bare (0001) β-Si3N4, surface Si atom (bonded to 3 N, and to I of the adsorbate; 0.4 Å below the adsorbate-free surface's top heavy atom; one of 2 alike) beside intact adsorbed SiH2I2, coverage 0.67 × 10¹⁴ cm⁻² by r²SCAN+rVV10 (remark: the surface is metastable, as it has a lower form; at best metastable, as a reacted form is lower) -> minimum bond distance r_min(Si–N) 1.61 Å, largest bonded Si–N distance 1.76 Å, Si(surface)-I(adsorbate) bond distance 2.74 Å